monoclinic Ba2Mn2As2O (space group C2/m) by r²SCAN → ΔEf -1.52 eV/atom
orthorhombic InSiP3 (space group Pnma), missing phosphorus atom, site 8d at 0.1 0.07 0.59, in the growth that favours it most by r²SCAN with HSE06 band edges → defect formation energy ΔHD,q (q = -1, EF = EV) 2.30 eV
BaPdTeO6 (space group P312), F on O's site, in equilibrium with the phases into which the crystal would decompose by r²SCAN with HSE06 band edges → formation energy with the Fermi level at midgap 0.87 eV
Sr3Ir4Ga4 (space group I-43m), dilute In solute by r²SCAN (remark: it replaces Ga; with a chemical potential of -1.1 eV for the replaced atom) → solution energy referenced to the solute's elemental chemical potential -0.41 eV
hexagonal La3Pd2CuIn3 (space group P-62m), (11-21) surface plane, a half-occupied layer of CuIn termination above La by r²SCAN → workfunction 3.43 eV
monoclinic Sr2P2S6 (space group P2_1/c) by r²SCAN → E above hull 0.0 meV atom⁻¹, crystal binding energy relative to isolated atoms 4.13 eV/atom, calculated density 2.94 g cm⁻³
orthorhombic ScInS3 (space group Cmc2_1), magnesium atom occupying an indium lattice site, in the growth that favours it most by r²SCAN+rVV10 with HSE06 band edges → defect formation energy ΔHD,q (q = +1, EF = EV) 1.41 eV, defect formation energy ΔHD,q (q = 0, EF = EV) 1.51 eV, defect formation energy ΔHD,q (q = -1, EF = EV) 1.75 eV
cubic Ba2MgMoO6 (space group Fm-3m), potassium atom occupying a barium lattice site by DD-RSH-CAM → (0/+) donor level above the valence band 1.20 eV, (0/+) donor level below the conduction band 3.30 eV, (-/0) acceptor level above the valence band 1.72 eV, (-/0) acceptor level below the conduction band 2.77 eV
tetragonal HgZnS2 (space group P-4m2), (112) surface plane, S termination above HgZn by r²SCAN → surface formation energy 0.36 J/m^2
hexagonal GdTa7O19 (space group P-6c2) by r²SCAN → calculated band gap 3.74 eV
orthorhombic Au2(SeO3)2(SeO4) (space group Cmc2_1), interstitial oxygen by r²SCAN+rVV10 with HSE06 band edges → number of unpaired spins in charge state +1 1, number of unpaired spins in charge state 0 0.00
monoclinic TaSb2 (space group C2/m), (20-1) surface plane, Sb termination above Sb and Ta by r²SCAN → displacement of surface antimony atoms away from the middle of the slab -0.01 angstrom